compound	space group	case	theory	remark	result
LiN₃Si₂	#36	antisite Si on the N sublattice (SiN), site at 0 0.23 0.57, multiplicity 4, Wyckoff letter a	r2SCAN with HSE06 band edges	further charges may be stable	transition level above valence band (0/-1) 3.51 eV; transition level below conduction band (0/-1) 3.00 eV
rubidium cadmium chloride	#62	Cl vacancy defect (VCl), Wyckoff position 4c at (0.33, 0.25, 0.5)	r2SCAN+rVV10 with HSE06 band edges	-	emission width at 300 K (hole capture at charge -1) 0.63 eV